Calculated properties

With RPBE, we obtain for the (0001) α-quartz GeO$_2$ surface (space group P3$_2$21, trigonal) (9.5 Å slab) (remark: doubtful: it includes the strain energy of another functional's geometry) a γ$_{surf}$ of 0.65 J m⁻².

With PET-OMAD-S (machine-learned potential), we obtain for the (010) surface of GeSc2SeTe3 (space group Imm2) (5.8 Å film) a γ$_{surf}$ of 0.25 J m⁻².

With SevenNet-0 (machine-learned potential), we obtain for the (010) C54 TiGe$_2$ surface (space group Fddd, orthorhombic) (8.5 Å slab) a γ$_{surf}$ of 0.77 J m⁻².

With PET-MAD-S 1.6 (machine-learned potential), we obtain for the (11$\bar{2}$0) Ba$_2$CaF$_6$ surface (space group P$\bar{3}$m1, trigonal) (4.2 Å slab) a γ$_{surf}$ of 0.44 J m⁻².

With MACE-MPA-0 (machine-learned potential), we obtain for the (11$\bar{2}$0) InBP$_2$ surface (space group P3m1, trigonal) (5.4 Å slab) a γ$_{surf}$ of 0.02 J m⁻².

With revTPSS, we obtain for the (010) surface of ScGaN2 (space group Pmmn) (4.5 Å film) (remark: doubtful: it includes the strain energy of another functional's geometry) a γ$_{surf}$ of 1.02 J m⁻².

Calculations on the (001) HfGa$_2$ surface (space group I4$_1$/amd, tetragonal) (12.6 Å slab) with vdW-DF-C09 (remark: doubtful: it includes the strain energy of another functional's geometry) yield a γ$_{surf}$ of 1.66 J m⁻².

With DFT-LDA, we obtain for the (11$\bar{2}$0) InAlNSb surface (space group R3m, rhombohedral) (5.8 Å slab) a γ$_{surf}$ of 0.59 J m⁻².

Calculations on the (11-20) surface of FePd (space group P-6m2) (6.8 Å film) with MACE-MPA-0 (machine-learned potential) yield a γ$_{surf}$ of 1.65 J m⁻².

With optB88-vdW, we obtain for the (001) surface of rock-salt HfN (space group Fm-3m) (11.3 Å film) (remark: doubtful: it includes the strain energy of another functional's geometry) a γ$_{surf}$ of 1.86 J m⁻².

Calculations on the (10$\bar{1}$0) Ti$_2$NCl surface (space group P$\bar{3}$m1, trigonal) (7.9 Å slab) with GGA-PBE (remark: doubtful: it includes the strain energy of another functional's geometry) yield a γ$_{surf}$ of 0.59 J m⁻².

Calculations on the (001) InCl surface (space group Cmcm, orthorhombic) (20.3 Å slab) with GGA-PBE yield a γ$_{surf}$ of 0.10 J m⁻².

Calculations on the (110) half-Heusler NbFeSb surface (4.2 Å slab) with r2SCAN meta-GGA (remark: doubtful) yield a γ$_{surf}$ of 1.98 J m⁻².

With PET-OMat-S (machine-learned potential), we obtain for the (100) surface of Pb2Si3C5 (space group C2) (3.7 Å film) a γ$_{surf}$ of 1.22 J m⁻².

Calculations on the (111) antifluorite Li$_2$Se surface (13.7 Å slab) with r2SCAN meta-GGA yield a γ$_{surf}$ of 0.34 J m⁻².

As measured, SiO2 (phase not stated) has a mean surface energy of 0.287 J/m² (surface free energy in vacuo). Calculations on the (100) facet of low cristobalite (SiO$_2$) (7.6 Å slab) with SevenNet-0+D3(BJ) (machine-learned potential) yield a γ$_{surf}$ of 0.79 J m⁻².

Calculations on the (11$\bar{2}$0) ZnSiN$_2$ surface (space group P3m1, trigonal) (6.1 Å slab) with DFT-LDA (remark: doubtful: it includes the strain energy of another functional's geometry) yield a γ$_{surf}$ of 1.56 J m⁻².

With SevenNet-l3i5 (machine-learned potential), we obtain for the (11$\bar{2}$0) CdMnTe$_2$ surface (space group R3m, rhombohedral) (9.2 Å slab) (remark: not the ground state) a γ$_{surf}$ of 0.23 J m⁻².

Calculations on the (0001) W$_4$Cr surface (space group R$\bar{3}$m, rhombohedral) (13.5 Å slab) with PET-OMat-S (machine-learned potential) yield a γ$_{surf}$ of 3.72 J m⁻².

In experiments on Au (Fm-3m), the mean surface energy is 1.41 J/m² (near melting point). With DFT-LDA, we obtain for the (111) Au surface (space group Fm$\bar{3}$m, cubic) (16.8 Å slab) (remark: doubtful: it includes the strain energy of another functional's geometry) a γ$_{surf}$ of 1.24 J m⁻².

Calculations on the (110) Heusler Ru$_2$TiSn surface (8.8 Å slab) with WC (remark: doubtful: it includes the strain energy of another functional's geometry) yield a γ$_{surf}$ of 2.23 J m⁻².

Calculations on the (10-10) surface of MgSn2Br6 (space group P-31m) (6.1 Å film) with DFT-LDA yield a γ$_{surf}$ of 0.26 J m⁻².

Calculations on the (100) surface of PdPb2 (space group I4/mcm) (10.5 Å film) with GGA-PBEsol (remark: doubtful: it includes the strain energy of another functional's geometry) yield a γ$_{surf}$ of 0.67 J m⁻².

Calculations on the (001) anti-rutile Ti$_2$N surface (6.0 Å slab) with GGA-PBE (remark: doubtful: it includes the strain energy of another functional's geometry) yield a γ$_{surf}$ of 2.68 J m⁻².